We ran LDA on r2SCAN+rVV10 geometries on a free-standing (111) film of 5 cation layers cut from cubic (Fm-3m) HfO2 (with 4 H2O taken up on each face per 44 Å² cell) (remark: not checked against measurements; the film left that phase as it relaxed, and what it became depends on the search; some molecules are loosely bound and turn easily; sensitive to the arrangement of H) and found that its absolute value of the vacuum-level discontinuity across the film is 0.07 eV. When a free-standing (100) film of 6 cation layers cut from monoclinic (P21/c) ZrO2 (with 1 NH3 taken up on each face per 28 Å² cell) is calculated with HSE06 on r2SCAN+rVV10 geometries (remark: not checked against measurements; sensitive to the arrangement of H), the absolute value of the vacuum-level discontinuity across the film is 0.00 eV and the shift in bulk-based ionization potential from the bare-slab value (averaged over both surfaces) is -1.96 eV.